Simulation summary

With r2SCAN+rVV10, we obtain for Cs2IrI2Br4 in I4/mmm a field gradient Vzz (Ir) of 13.9 ×10²¹ V/m² and a field gradient's asymmetry (Ir) of 0.00.

Calculations on AuSb2As in Pmm2 with r2SCAN meta-GGA yield a field gradient Vzz (Au) of 6.65 ×10²¹ V/m², a field gradient's asymmetry (Au) of 0.07, a quadrupole coupling size (Au) of 87.9 MHz and a highest NQR line (Au) of 44.0 MHz.

Calculations on V14MoAu in P4/mmm with r2SCAN meta-GGA yield a field gradient Vzz (Au) of 1.94 ×10²¹ V/m² and a field gradient's asymmetry (Au) of 0.67.

Calculations on TaVNiIr in Pmmm with r2SCAN meta-GGA yield a field gradient Vzz (Ta) of 6.16 ×10²¹ V/m², a field gradient's asymmetry (Ta) of 0.22, a quadrupole coupling size (Ta) of 472 MHz, a highest NQR line (Ta) of 101 MHz and a field gradient's asymmetry (V) of 0.11.

Calculations on Mg7PtGe2 in P3m1 with r2SCAN meta-GGA yield a field gradient Vzz (Pt) of -21.3 ×10²¹ V/m² and a field gradient's asymmetry (Pt) of 0.00.

With r2SCAN meta-GGA, we obtain for Rh2AuSi in P4/mmm a field gradient Vzz (Si) of -1.60 ×10²¹ V/m².

With r2SCAN meta-GGA, we obtain for Pt3Cd2Ga in R-3m a field gradient Vzz (Pt) of -28.6 ×10²¹ V/m² and a field gradient's asymmetry (Pt) of 0.74.

Calculations on LaPdPtAl in P-6m2 with r2SCAN meta-GGA yield a field gradient Vzz (Pt) of 24.2 ×10²¹ V/m² and a field gradient's asymmetry (Pt) of 0.00.

With r2SCAN meta-GGA, we obtain for LaIrSiN in P4/nmm a field gradient Vzz (Ir) of 12.1 ×10²¹ V/m² and a field gradient's asymmetry (Ir) of 0.00.

Calculations on La2PtTe in R-3m with r2SCAN+rVV10 yield a field gradient Vzz (Pt) of -4.19 ×10²¹ V/m² and a field gradient's asymmetry (Pt) of 0.00.

With r2SCAN+rVV10, we obtain for Ba2IrSi in R3m a field gradient Vzz (Ir) of 24.5 ×10²¹ V/m², a field gradient's asymmetry (Ir) of 0.00, a quadrupole coupling size (Ir) of 484 MHz and a highest NQR line (Ir) of 242 MHz.

With r2SCAN meta-GGA, we obtain for TaVPdAu in P4mm a field gradient Vzz (Au) of -15.5 ×10²¹ V/m², a field gradient's asymmetry (Au) of 0.11, a quadrupole coupling size (Au) of 205 MHz and a highest NQR line (Au) of 103 MHz.

With r2SCAN meta-GGA, we obtain for Ca9Al4 in I4/m a field gradient Vzz (Al) of -1.72 ×10²¹ V/m², a field gradient's asymmetry (Al) of 0.71, a quadrupole coupling size (Al) of 6.09 MHz and a highest NQR line (Al) of 1.69 MHz.

With r2SCAN meta-GGA, we obtain for Sc3IrC4 in C2/m a field gradient Vzz (Ir) of 17.2 ×10²¹ V/m², a field gradient's asymmetry (Ir) of 0.31, a quadrupole coupling size (Ir) of 340 MHz and a highest NQR line (Ir) of 173 MHz.

Calculations on YPt2Ag in I4/mmm with r2SCAN meta-GGA yield a field gradient Vzz (Pt) of 23.2 ×10²¹ V/m² and a field gradient's asymmetry (Pt) of 0.00.

With r2SCAN meta-GGA, we obtain for FeNi3Pt4 in I4/mmm a field gradient Vzz (Pt) of 8.06 ×10²¹ V/m² and a field gradient's asymmetry (Pt) of 0.14.

With r2SCAN meta-GGA, we obtain for SrRhIrSn2 in P4/nmm a field gradient Vzz (Ir) of 5.77 ×10²¹ V/m², a field gradient's asymmetry (Ir) of 0.00, a quadrupole coupling size (Ir) of 114 MHz and a highest NQR line (Ir) of 56.9 MHz.

With r2SCAN meta-GGA, we obtain for CrCo2Pt9 in P4/mmm a field gradient Vzz (Co) of -1.04 ×10²¹ V/m², a quadrupole coupling size (Co) of 10.6 MHz and a highest NQR line (Co) of 2.27 MHz.

Calculations on IrAl3 in Cmcm with r2SCAN meta-GGA yield a field gradient Vzz (Ir) of 16.3 ×10²¹ V/m², a field gradient's asymmetry (Ir) of 0.97, a quadrupole coupling size (Ir) of 321 MHz and a highest NQR line (Ir) of 184 MHz.

Calculations on BaIr2In3 in Cmcm with r2SCAN meta-GGA yield a field gradient Vzz (Ir) of -18.4 ×10²¹ V/m² and a field gradient's asymmetry (Ir) of 0.06.

Calculations on HgGaPaCl6 in P-31c with r2SCAN+rVV10 yield a field gradient Vzz (Hg) of 1.14 ×10²¹ V/m², a field gradient's asymmetry (Hg) of 0.00, a quadrupole coupling size (Hg) of 10.7 MHz and a highest NQR line (Hg) of 5.35 MHz.

With r2SCAN meta-GGA, we obtain for Ti2Co2Pt in Cmcm a field gradient Vzz (Pt) of -20.5 ×10²¹ V/m² and a field gradient's asymmetry (Pt) of 0.25.

Calculations on HfFePt2 in I4/mmm with r2SCAN meta-GGA yield a field gradient Vzz (Pt) of 1.92 ×10²¹ V/m² and a field gradient's asymmetry (Pt) of 0.00.

With r2SCAN meta-GGA, we obtain for BaCaAuZn in Amm2 a field gradient Vzz (Au) of -17.4 ×10²¹ V/m², a field gradient's asymmetry (Au) of 0.06, a quadrupole coupling size (Au) of 231 MHz and a highest NQR line (Au) of 115 MHz.

With r2SCAN meta-GGA, we obtain for Pt4Cu2In2B in I4/mmm a field gradient Vzz (Pt) of -9.72 ×10²¹ V/m² and a field gradient's asymmetry (Pt) of 0.65.

With r2SCAN meta-GGA, we obtain for Ti5PtZn2 in I4/mmm a field gradient Vzz (Pt) of -7.21 ×10²¹ V/m² and a field gradient's asymmetry (Pt) of 0.00.

With r2SCAN meta-GGA, we obtain for Zr3NiIr2Ga2Al in Amm2 a field gradient Vzz (Ir) of 42.4 ×10²¹ V/m² and a field gradient's asymmetry (Ir) of 0.15.

With r2SCAN meta-GGA, we obtain for NpIrAl4Si2 in P4/mmm a field gradient Vzz (Ir) of 11.3 ×10²¹ V/m², a field gradient's asymmetry (Ir) of 0.23, a quadrupole coupling size (Ir) of 223 MHz and a highest NQR line (Ir) of 113 MHz.

Calculations on Y5Ir2Sb in I4/mcm with r2SCAN meta-GGA yield a field gradient Vzz (Ir) of -9.88 ×10²¹ V/m², a field gradient's asymmetry (Ir) of 0.80, a quadrupole coupling size (Ir) of 195 MHz and a highest NQR line (Ir) of 107 MHz.

Calculations on La2RuAu in P2/m with r2SCAN meta-GGA yield a field gradient Vzz (Au) of 3.44 ×10²¹ V/m², a field gradient's asymmetry (Au) of 0.79, a quadrupole coupling size (Au) of 45.5 MHz and a highest NQR line (Au) of 25.0 MHz.

With r2SCAN meta-GGA, we obtain for Sr2CaZn in Imm2 a field gradient Vzz (Ca) of 1.96 ×10²¹ V/m², a field gradient's asymmetry (Ca) of 0.05, a quadrupole coupling size (Ca) of 1.93 MHz, a highest NQR line (Ca) of 0.414 MHz, a field gradient Vzz (Zn) of -1.34 ×10²¹ V/m² and a field gradient's asymmetry (Zn) of 0.35.

With r2SCAN meta-GGA, we obtain for CaIrVO6 in C2/c a field gradient Vzz (Ir) of -12.5 ×10²¹ V/m² and a field gradient's asymmetry (Ir) of 0.58.